* pair of neutral In and Te atoms in vacuum, collision: head-on, energy: CM frame, electronic state: lowest found: scalar-relativistic r2SCAN (remark: not checked against measurements) minimum interatomic separation R_min in a collision at 1 eV 2.019 angstrom, minimum interatomic separation R_min in a collision at 3 eV 1.931 angstrom, minimum interatomic separation R_min in a collision at 10 eV 1.753 angstrom, minimum interatomic separation R_min in a collision at 30 eV 1.521 angstrom, minimum interatomic separation R_min in a collision at 100 eV 1.241 angstrom, minimum interatomic separation R_min in a collision at 300 eV 0.995 angstrom
* pair of neutral Mn and Ru atoms in vacuum, collision: head-on, energy: CM frame, electronic state: lowest found: scalar-relativistic PBE0 (remark: not checked against measurements) minimum interatomic separation R_min in a collision at 1 eV 1.752 angstrom, minimum interatomic separation R_min in a collision at 3 eV 1.599 angstrom, minimum interatomic separation R_min in a collision at 10 eV 1.406 angstrom, minimum interatomic separation R_min in a collision at 30 eV 1.223 angstrom, minimum interatomic separation R_min in a collision at 100 eV 1.002 angstrom, minimum interatomic separation R_min in a collision at 300 eV 0.798 angstrom
* pair of neutral Ag and Hf atoms in vacuum, collision: head-on, energy: CM frame, electronic state: lowest found: scalar-relativistic r2SCAN (remark: not checked against measurements) minimum interatomic separation R_min in a collision at 300 eV 0.952 angstrom, minimum interatomic separation R_min in a collision at 1000 eV 0.722 angstrom, minimum interatomic separation R_min in a collision at 3000 eV 0.532 angstrom
* Nb–Nb pair (neutral atoms, isolated), collision: head-on, energy: CM frame, electronic state: lowest found: scalar-relativistic Hartree-Fock (remark: not checked against measurements) minimum interatomic separation R_min in a collision at 3 eV 1.883 angstrom, minimum interatomic separation R_min in a collision at 10 eV 1.603 angstrom, minimum interatomic separation R_min in a collision at 30 eV 1.379 angstrom, minimum interatomic separation R_min in a collision at 100 eV 1.131 angstrom, minimum interatomic separation R_min in a collision at 300 eV 0.908 angstrom, minimum interatomic separation R_min in a collision at 1000 eV 0.663 angstrom
* pair of neutral Ne and Sr atoms in vacuum, collision: head-on, energy: CM frame, electronic state: lowest found: scalar-relativistic r2SCAN (remark: not checked against measurements) minimum interatomic separation R_min in a collision at 1 eV 2.088 angstrom, minimum interatomic separation R_min in a collision at 3 eV 1.807 angstrom, minimum interatomic separation R_min in a collision at 10 eV 1.508 angstrom, minimum interatomic separation R_min in a collision at 30 eV 1.221 angstrom, minimum interatomic separation R_min in a collision at 100 eV 0.910 angstrom, minimum interatomic separation R_min in a collision at 300 eV 0.683 angstrom
* an isolated pair of neutral Fe and W atoms, lowest electronic state found, head-on collision, by centre-of-mass energy: scalar-relativistic ωB97M-V (remark: not checked against measurements; lacks spin-orbit coupling, which matters here) minimum interatomic separation R_min in a collision at 1 eV 1.732 angstrom, minimum interatomic separation R_min in a collision at 3 eV 1.611 angstrom, minimum interatomic separation R_min in a collision at 10 eV 1.434 angstrom, minimum interatomic separation R_min in a collision at 30 eV 1.255 angstrom, minimum interatomic separation R_min in a collision at 100 eV 1.041 angstrom
* pair of neutral H and Rb atoms in vacuum, collision: head-on, energy: CM frame, electronic state: lowest found: scalar-relativistic CCSD(T) (remark: not checked against measurements; less sure, as one determinant describes the pair poorly) minimum interatomic separation R_min in a collision at 30 eV 0.763 angstrom
* pair of neutral Zn and Bi atoms in vacuum, collision: head-on, energy: CM frame, electronic state: lowest found: scalar-relativistic r2SCAN (remark: not checked against measurements) minimum interatomic separation R_min in a collision at 300 eV 0.925 angstrom, minimum interatomic separation R_min in a collision at 1000 eV 0.682 angstrom, minimum interatomic separation R_min in a collision at 3000 eV 0.502 angstrom
* pair of neutral Nb and W atoms in vacuum, collision: head-on, energy: CM frame, electronic state: lowest found: scalar-relativistic MP2 (remark: not checked against measurements) minimum interatomic separation R_min in a collision at 300 eV 0.933 angstrom, minimum interatomic separation R_min in a collision at 1000 eV 0.705 angstrom, minimum interatomic separation R_min in a collision at 3000 eV 0.520 angstrom
* pair of neutral Mg and Co atoms in vacuum, collision: head-on, energy: CM frame, electronic state: lowest found: scalar-relativistic MP2 (remark: not checked against measurements; less sure, as one determinant describes the pair poorly) minimum interatomic separation R_min in a collision at 30 eV 1.118 angstrom
* pair of neutral N and Ti atoms in vacuum, collision: head-on, energy: CM frame, electronic state: lowest found: scalar-relativistic PBE0 (remark: not checked against measurements) minimum interatomic separation R_min in a collision at 1000 eV 0.3444 angstrom, minimum interatomic separation R_min in a collision at 3000 eV 0.2117 angstrom
* pair of neutral Ca and Cs atoms in vacuum, collision: head-on, energy: CM frame, electronic state: lowest found: scalar-relativistic MP2 (remark: not checked against measurements) minimum interatomic separation R_min in a collision at 3000 eV 0.4211 angstrom